Computed values

When Hf0.5Zr0.5O2:Mg (Pca2₁, 6.25% cation-site substitution, 3.12% of O sites vacant for charge balance) (clamped to the polar phase's (111) plane at -2% biaxial strain, in its own lowest orientation, one quasi-random Hf15Zr15Mg2O62 cell) is calculated with DFT (LDA) (remark: not checked against measurements), the calculated band-gap energy (counting any defect levels) is 3.81 eV.
We ran HSE06 on r2SCAN+rVV10 geometries on cubic rocksalt (B1) GaN with lithium and phosphorus substituting 12.5% and 12.5% of the cations, respectively (stress-free, one quasi-random Ga36Li6P6N48 cell) (remark: this method missed its lab check) and found that its calculated band-gap energy (counting any defect levels) is 2.24 eV.
When layered hexagonal ZnO alloyed with Be (25% of the cation sublattice), flat layers imposed (clamped to the wurtzite phase's (0001) plane at +1% biaxial strain, one quasi-random Zn36Be12O48 cell) is calculated with DFT (LDA) (remark: the same calculation in HSE06 missed its lab check), the calculated band-gap energy (counting any defect levels) is 1.80 eV.
When Hf0.75Zr0.25O2:La (Pca2₁, 12.5% cation-site substitution, 3.12% of O sites vacant for charge balance) (stress-free, one quasi-random Hf21Zr7La4O62 cell) is calculated with DFT-r2SCAN (remark: not checked against measurements), the calculated band-gap energy (counting any defect levels) is 4.44 eV.
When layered hexagonal (held flat) AlN with Mg on 8.33% of the cation sites and Hf on 8.33% of the cation sites (clamped to the wurtzite phase's (0001) plane at -1% biaxial strain, one quasi-random Al40Mg4Hf4N48 cell) is calculated with HSE06 on r2SCAN+rVV10 geometries (remark: this method missed its lab check), the calculated band-gap energy (counting any defect levels) is 3.08 eV.
When m-HfO2 in P21/c with S replacing anions on 3.12% of anion sites (stress-free, Hf32O62S2 cell) is calculated with HSE06 on r2SCAN+rVV10 geometries (remark: not checked against measurements), the calculated band-gap energy (counting any defect levels) is 4.13 eV.
We ran DFT-HSE06 on tetragonal (P42/nmc) HfO2 with Ca on 3.12% of the cation sites, compensating vacancies on 1.56% of the O sites and uncompensated vacancies on 1.56% of the O sites (stress-free, one quasi-random Hf31CaO62 cell) (remark: not checked against measurements; the tetragonal cell is distorted, and is tetragonal only on average) and found that its calculated band-gap energy (counting any defect levels) is 2.43 eV.
We ran DFT (LDA) on AlN constrained to the flat-layered hexagonal structure and containing 6.25% Ca on a cation basis plus compensating V_N on 2.08% of the N sublattice (stress-free, one quasi-random Al45Ca3N47 cell) (remark: the same calculation in HSE06 missed its lab check) and found that its calculated band-gap energy (counting any defect levels) is 1.20 eV.
When wurtzite GaN co-doped with Zn (12.5% of cation sites) and Ge (12.5% of cation sites) (stress-free, one quasi-random Ga36Zn6Ge6N48 cell) is calculated with DFT-HSE06 (remark: this method missed its lab check), the calculated band-gap energy (counting any defect levels) is 2.26 eV.
We ran HSE06 on r2SCAN+rVV10 geometries on polar orthorhombic (Pca21) Hf0.75Zr0.25O2 with Ti on 6.25% of the cation sites (stress-free, one quasi-random Hf23Zr7Ti2O64 cell) (remark: not checked against measurements) and found that its calculated band-gap energy (counting any defect levels) is 4.66 eV.
When BaZrO3 (perovskite, 8 f.u.) with Y-for-Ba substitution (×2) and Ba vacancy (×1) (lowest arrangement found, stress-free, space group Pmm2) is calculated with HSE06 on r2SCAN+rVV10 geometries (remark: not checked against measurements), the calculated band-gap energy is 5.07 eV.
We ran HSE06 on r2SCAN+rVV10 geometries on monoclinic P21/c HfO2 with 1.56% anion-site C doping and 1.56% of O sites vacant for charge compensation (stress-free, Hf32CO62 cell) (remark: not checked against measurements) and found that its calculated band-gap energy (counting any defect levels) is 3.70 eV.
When the 8-formula-unit BaTiO3 perovskite supercell with 2 Bi substituted for Ba and 2 Sc for Ti (one quasi-random cell, stress-free, space group Cm) is calculated with HSE06 on r2SCAN+rVV10 geometries (remark: not checked against measurements), the calculated band-gap energy is 4.08 eV.
When monolayer PtSe2 supported by a polar CuGaP2Se6 monolayer (√3×√3 on 1×1 cells, rotated by 30°, the polar layer strained to fit, the polar layer's dipole away from PtSe2, which lies on its side without the Cu) is calculated with optB86b-vdW (remark: not checked against measurements), the calculated band-gap energy is 0.51 eV.
We ran HSE06 on r2SCAN+rVV10 geometries on polar orthorhombic (Pca21) ZrO2 with Ge on 3.12% of the cation sites and Ti on 3.12% of the cation sites (stress-free, one quasi-random Zr30GeTiO64 cell, uniform polarization reversal with oxygen crossing the cation planes, through Pbcm) and found that its calculated band-gap energy (at the transition state) is 4.82 eV.
When polar orthorhombic (Pca21) Hf0.5Zr0.5O2 with Sc on 6.25% of the cation sites and Cl on 3.12% of the anion sites (stress-free, one quasi-random Hf15Zr15Sc2O62Cl2 cell, lowest unconstrained path found for polarization reversal in 32 formula units) is calculated with HSE06 on r2SCAN+rVV10 geometries, the calculated band-gap energy (at the transition state) is 5.44 eV.
When the SnS-type SnGeSeTe monolayer with an upper Ge–Se sublayer and a lower Sn–Te sublayer (relaxed from a polar start) is calculated with HSE06 on r2SCAN+rVV10 geometries (remark: not checked against measurements; another form is lower than the polar one), the calculated band-gap energy is 1.16 eV.
When polar orthorhombic (Pca21) HfO2 with Sn on 6.25% of the cation sites ((111) film at -2% biaxial strain, one quasi-random Hf30Sn2O64 cell, uniform polarization reversal through the tetragonal structure) is calculated with HSE06 on r2SCAN+rVV10 geometries, the calculated band-gap energy (at the transition state) is 5.72 eV.
When lanthanum and vanadium co-doped HfO2, monoclinic P21/c polymorph, 9.38% and 9.38% of cation sites respectively (stress-free, one quasi-random Hf26La3V3O64 cell) is calculated with DFT-r2SCAN (remark: not checked against measurements), the calculated band-gap energy (counting any defect levels) is 2.32 eV.
When ZrO2 in the antipolar orthorhombic Pbca structure with a non-compensated O vacancy content of 3.12% (per O site) (clamped to the polar phase's (111) plane at 0% biaxial strain, in its own lowest orientation, Zr32O62 cell) is calculated with HSE06 on r2SCAN+rVV10 geometries (remark: not checked against measurements), the calculated band-gap energy (counting any defect levels) is 1.93 eV.
We ran HSE06 on r2SCAN+rVV10 geometries on ZnBr2 (CdI2 type) on SnSe2 as a parallel bilayer in the laterally shifted AbC BcA stacking (sites lettered from the bottom, anions in capitals, strained to a common lattice) (remark: not checked against measurements) and found that its calculated band-gap energy is 1.41 eV.
When wurtzite AlN co-doped with Ca (25% of cation sites) and Ge (25% of cation sites) (stress-free, one quasi-random Al24Ca12Ge12N48 cell) is calculated with DFT-PBEsol (remark: the same calculation in HSE06 missed its lab check), the calculated band-gap energy (counting any defect levels) is 1.18 eV.
We ran HSE06 on r2SCAN+rVV10 geometries on polar orthorhombic (Pca21) ZrO2 with Y on 6.25% of the cation sites and Mo on 3.12% of the cation sites (stress-free, one quasi-random Zr29Y2MoO64 cell, uniform polarization reversal with the polar and spacer layers swapping roles) and found that its calculated band-gap energy (at the transition state) is 3.43 eV.
We ran r2SCAN+rVV10 on Hf0.75Zr0.25O2:Sc (Pca2₁, 12.5% cation-site substitution, 3.12% of O sites vacant for charge balance) (stress-free, one quasi-random Hf21Zr7Sc4O62 cell) (remark: not checked against measurements) and found that its calculated band-gap energy (counting any defect levels) is 4.24 eV.